First-principles data

| Formula | System | Method | Result |
|---|---|---|---|
| gaseous Cu(hfac)2(NCMe) | NCMe: acetonitrile, hfac: hexafluoroacetylacetonato | PBE0-D3(BJ) | shortest Cu-O distance (centre to ligand) 1.926 Å; longest Cu-O distance (centre to ligand) 1.933 Å; Cu-N distance (centre to ligand) 2.418 Å; intrinsic atomic orbital charge on the central Cu 1.32 e; Bader charge on the central Cu 1.31 e |
| gaseous Cu(acac)(OH2)⁻ | doublet, in loosely held pieces, anion of: (acetylacetonato)(aqua)copper | ωB97X-D3(BJ) | shortest Cu-O distance 2.115 Å |
| gaseous Cu(acac)(PH3)⁺ | doublet, cation of: (acetylacetonato)(phosphine)copper | ωB97X-D3(BJ) | shortest Cu-O distance (center to ligand) 1.810 Å; longest Cu-O distance (center to ligand) 1.866 Å; Cu-P distance 2.302 Å; O-Cu-O angle 99 degrees; smallest O-Cu-P angle 99 degrees; largest O-Cu-P angle 162 degrees |